Calculated properties

ordered Hf$_{0.5}$Zr$_{0.5}$I$_{3}$ (#25) | r2SCAN+rVV10 | magnetic moment 0.00 μB/atom
Au$_{2}$HfSe$_{4}$Tl$_{2}$ (#134) | r2SCAN+rVV10 | magnetic moment 0.00 μB/atom
BaCo$_{3}$O$_{4}$ (#25) | r2SCAN+U | magnetic moment 0.00 μB/atom
vacancy-ordered double perovskite I$_{6}$Rb$_{2}$Te (#128) | r2SCAN+rVV10 | magnetic moment 0.00 μB/atom
MnO (#166) | r2SCAN+U | magnetic moment 0.00 μB/atom
B$_{4}$CeRe$_{4}$ (#86) | DFT (PBE) | magnetic moment 0.05 μB/atom
ErGePd (#189) | DFT (PBE) (remark: 4f moments left out) | magnetic moment 0.00 μB/atom
Ca2LuH7 (P3m1) | r2SCANh | magnetic moment 0.00 μB/atom
AsFeNb (#62) | DFT (PBE) | magnetic moment 0.00 μB/atom
LiAg3HfS4 (P-43m) | hybrid DFT (HSE06) | magnetic moment 0.00 μB/atom
Cl$_{2}$IRbSn (#62) | r2SCAN+rVV10 | magnetic moment 0.00 μB/atom
Pu2C3-type C$_{3}$La$_{2}$ | r2SCAN+rVV10 | magnetic moment 0.00 μB/atom
CsMn$_{2}$S$_{6}$Sn (#63) | DFT (PBE) | magnetic moment 0.50 μB/atom
LiLu2Sb3 (P63/mmc) | r2SCAN+rVV10 | magnetic moment 0.00 μB/atom
Ba2SnPoO6 (R-3) | r2SCANh | magnetic moment 0.00 μB/atom
FeI$_{12}$La$_{6}$Na (#148) | r2SCAN+rVV10 | magnetic moment 0.00 μB/atom
CaF$_{7}$HfTl (#63) | DFT (r2SCAN) | magnetic moment 0.00 μB/atom
As$_{2}$HfSr (#166) | DFT (r2SCAN) | magnetic moment 0.00 μB/atom
BLaRh$_{2}$ (#63) | DFT (r2SCAN) | magnetic moment 0.00 μB/atom
B2 FeRh (Pm-3m) | DFT (r2SCAN) | magnetic moment 2.21 μB/atom; vs expt.: saturation moment per atom 1.85 μB (CsCl-type, polycrystal, 52.0 at.% Rh; high-temperature ferromagnetic phase, extrapolated to 0 K, magnetization)
LaO$_{6}$SrV$_{2}$ (#1) | r2SCAN+U | magnetic moment 0.00 μB/atom
Rb3(OH)3·2H2O (Pm) | r2SCAN+rVV10 | magnetic moment 0.00 μB/atom
AuGd (#221) | DFT (r2SCAN) | magnetic moment 0.00 μB/atom
FrFeCoAs2 (P4/nmm) | DFT (PBE) | magnetic moment 0.00 μB/atom